Computed values

With r²SCAN with HSE06 band edges, we obtain for interstitial Ba in BaMo4O8(PO4)2 (I-42m) (remark: further charges may be stable) a zero-phonon transition energy for hole capture by the q = +1 defect of 2.20 eV, a dFC (hole capture, initial charge state +1) of 0.33 eV, a mean phonon energy Eph for capture of a hole by the +1 charge state of 76 meV, a Huang–Rhys factor S (lower bound, hole capture, q = +1) of 4.3, a classical hole capture barrier (q = +1) of 2.67 eV and a peak emission energy Eem for hole capture at charge +1 (if radiative) of 1.87 eV. With RPA+ on r²SCAN's orbitals, we obtain for interstitial hydrogen diffusion in ordered ferroelectric HfZrO4 (1- charge state) (remark: this method missed its lab check) a migration energy Em parallel to [0 0 1] of 0.75 eV.